First-principles data

Calculations on the (100) face of tetragonal Pb₅Se₂Te₃ [I4/mmm] (4.5 Å thick layer) with mBEEF yield an ionisation energy of 5.01 eV. Calculations on a (100)-oriented slab of cesium silver bromide (CsAgBr₂) (thickness ~10 Å, Li replacing the outermost Ag atoms) with HSE06 yield an ionisation energy of 6.05 eV. Calculations on the (10-10) face of hexagonal barium thallium antimonide (BaTlSb) [P6₃mc] (12.6 Å thick layer) with PBEsol+D3 yield an ionisation energy of 3.24 eV. Calculations on the (010) face of monoclinic cesium beryllium oxide (Cs₂BeO₂) [C2/m] (11.7 Å thick layer) with SG4 yield an ionisation energy of 2.74 eV. Calculations on the (11-20) face of rhombohedral Ge₃Si₆C [R3m] (3.7 Å thick layer) with GGA-PBEsol yield an ionisation energy of 5.13 eV. Calculations on the (100) face of tetragonal Pb₂SeTe [I4₁/amd] (9.4 Å thick layer) with HISS+SOC yield an ionisation energy of 4.77 eV. Calculations on the (100) surface of MgSnO2 [Ama2] (14.5 Å film) with HISS yield an ionisation energy of 5.16 eV. With LDA, we obtain for a nanosheet of monoclinic aluminum selenide (Al₂Se₅) [C2/m] (layer count 4) an ionisation energy of 5.43 eV. Calculations on a sheet of Sc2Se3 [R-3m] (1 layer) with LDA yield an ionisation energy of 6.44 eV. Calculations on the (100) face of orthorhombic indium gallium aluminum phosphide (InGaAl₃P₅) [Imm2] (7.8 Å thick layer) with LDA yield an ionisation energy of 5.65 eV. Calculations on the (100) face of tetragonal Ga₄GeSb₂Te [I-42m] (12.1 Å thick layer) with LDA yield an ionisation energy of 4.44 eV. Calculations on the (100) face of tetragonal rubidium nickel bromide (Rb₂NiBr₅) [I4mm] (18.6 Å thick layer) with GGA-PBEsol yield an ionisation energy of 5.90 eV. Calculations on the (110) face of zinc-blende BP [F-43m] (19.2 Å thick layer) with GGA-PBEsol yield an ionisation energy of 5.47 eV. With r2SCAN+rVV10, we obtain for the (110) face of monoclinic cesium gold selenide (CsAuSe₃) [C2/c] (11.0 Å thick layer) an ionisation energy of 5.28 eV. With TASK, we obtain for the (101) face of tetragonal silver cadmium iodide (Ag₂CdI₄) [I-42m] (22.7 Å thick layer) an ionisation energy of 6.37 eV. With r2SCAN+D3(BJ), we obtain for a nanosheet of orthorhombic magnesium tin oxide (MgSn₇O₈) [Amm2] (layer count 2) (remark: doubtful) an ionisation energy of 4.53 eV. Calculations on a nanosheet of Th₂S₂SeH₂ with optB86b-vdW yield an ionisation energy of 7.29 eV. With GGA-PBEsol, we obtain for the (11-20) face of rhombohedral potassium lutetium oxide (KLuO₂) [R-3m] (6.7 Å thick layer) an ionisation energy of 3.69 eV. With GGA-PBEsol, we obtain for a (11-20)-oriented slab of HgAsP (thickness ≈ 9 Å, indices referred to the ordered cell) an ionisation energy of 4.65 eV. Calculations on the (100) face of tetragonal In₂GaP₂Sb [I-4m2] (4.2 Å thick layer) with GGA-PBEsol yield an ionisation energy of 4.56 eV. Calculations on the (100) surface of Si2GeSn [Fmm2] (12.1 Å film, hydrogen-capped) with optB86b-vdW yield an ionisation energy of 4.59 eV. With HSE06, we obtain for the (010) face of monoclinic Pb₂Cd₂S₃Te [Cm] (4.1 Å thick layer) an ionisation energy of 5.78 eV. Calculations on the (11-20) face of hexagonal sodium silver gold telluride (Na₂AgAuTe₂) [P-6m2] (9.3 Å thick layer) with rMGGAC yield an ionisation energy of 5.65 eV. With SOGGA, we obtain for the (11-20) face of rhombohedral cesium potassium cadmium phosphide (Cs₂K₂CdP₂) [R-3m] (14.4 Å thick layer) an ionisation energy of 2.59 eV.